First-principles data

We ran DFT (PBEsol) on the trigonal Zn2SeTe(11-20) surface [P3m1] (8.3-Å-thick slab) and found that its specific surface energy is 0.3 J/m2.
When the rhombohedral CuNbO3(11-20) surface [R-3c] (7.7-Å-thick slab) is calculated with MACE-MPA-0 (machine-learned potential), the specific surface energy is 0.6 J/m2.
When the rhombohedral CoNiGe2Si2(11-20) surface [R3m] (3.9-Å-thick slab) is calculated with DFT (PBE) (remark: doubtful: it includes the strain energy of another functional's geometry), the specific surface energy is 1.1 J/m2.
We ran PET-OMat-S (machine-learned potential) on the monoclinic Sn2STe(0 1 0) surface [Cm] (8.5-Å-thick slab) and found that its specific surface energy is 0.1 J/m2.
We ran PET-OMat-S (machine-learned potential) on the trigonal MnFe2(0001) surface [P-3m1] (11.9-Å-thick slab) and found that its specific surface energy is 2.8 J/m2.
When the orthorhombic Pt3NiS4(1 1 0) surface [Pmmm] (12.0-Å-thick slab) is calculated with SevenNet-0 (machine-learned potential), the specific surface energy is 0.4 J/m2.
We ran DFT (PBEsol) on the (11-20) surface of PbSb2O6-type CaSb2O6 [P-31m] (7.9 Å film) and found that its specific surface energy is 1.4 J/m2.
When the (0001) surface of alpha-Ti [P63/mmc] (13.8 Å film) is calculated with PW91 (remark: doubtful: it includes the strain energy of another functional's geometry), the specific surface energy is 2.1 J/m2. Measurements on Ti (P63/mmc) find a mean surface energy of 1.7 J/m².
We ran rigid-ion Morse (force field) on the hexagonal Gd2O3(0001) surface (11.9-Å-thick slab) and found that its specific surface energy is 0.6 J/m2.
When the rhombohedral BeSnAs2(11-20) surface [R3m] (8.0-Å-thick slab) is calculated with MACE-MPA-0+D3(BJ) (machine-learned potential), the specific surface energy is 0.8 J/m2.
When the monoclinic CoPdSi2(0 0 1) surface [P2_1] (4.7-Å-thick slab) is calculated with DFT (PBE), the specific surface energy is 0.9 J/m2.
We ran DFT (PBEsol) on the hexagonal YSc(11-20) surface [P-6m2] (6.9-Å-thick slab) and found that its specific surface energy is 1.2 J/m2.
When the trigonal ZrTa2C3(10-10) surface [P-3m1] (11.0-Å-thick slab) is calculated with vdW-DF-cx (remark: doubtful: it includes the strain energy of another functional's geometry), the specific surface energy is 4.2 J/m2.
We ran DFT (PBEsol) on the tetragonal KCo2SbAs(1 0 0) surface [I4mm] (7.6-Å-thick slab) and found that its specific surface energy is 1.0 J/m2.
We ran PET-OMat-S (machine-learned potential) on the rhombohedral AgCrS2(11-20) surface [R3m] (3.5-Å-thick slab) and found that its specific surface energy is 0.4 J/m2.
When the body-centered cubic Mo(1 1 0) surface (15.6-Å-thick slab) is calculated with PW91 (remark: doubtful: it includes the strain energy of another functional's geometry), the specific surface energy is 2.8 J/m2. Measurements on Mo (Im-3m) find a mean surface energy of 2.6 J/m².